Calculated properties

According to r2SCAN, Na substituting for Ag (5-fold site) in Ag6SiSO8 [I41/amd] (1 in 12) has a substitution energy of -2.62 eV.
According to PBEsol, C substituting for Ge (site 2 of 8) in Ge2Si [P1] (1 in 16) has a substitution energy of 1.80 eV.
According to PBEsol, calcium substituting for scandium (Ca_Sc) in Ir1 O6 Sc3 [#148] (site fraction 1/12) has a substitution energy of 2.02 eV.
According to HSE06, phosphorus substituting for selenium (P_Se) in Al2 Mg1 Se4 [#121] (site fraction 1/20) has a substitution energy of 2.07 eV.
At the MACE-MPA-0 (machine-learned potential) level, Be substituting for Ge (site 2 of 2) in Ge3N4 [P31c] (1 in 12) shows a substitution energy of 0.41 eV.
According to HSE06, thallium substituting for gallium (Tl_Ga) in Al8 Ga2 V1 [#2] (site fraction 1/6) has a substitution energy of 1.25 eV.
According to r2SCAN, lead substituting for thallium (Pb_Tl) in Cl6 Hg1 Pd1 Tl2 [#12] (site fraction 1/6) has a substitution energy of 0.24 eV.
According to r2SCAN+D4, barium substituting for cesium (Ba_Cs) (10-fold site) in Cs1 H1 P1 [#1] (site fraction 1/12) has a substitution energy of 0.09 eV.